Computed values

Mo2Ir3Pt3 [Pm] by revTPSS (remark: doubtful: it includes the strain energy of another functional's geometry) -> MoIr3–MoPt3 mixing energy (P63/mmc endmembers as reference) 69.42 meV/atom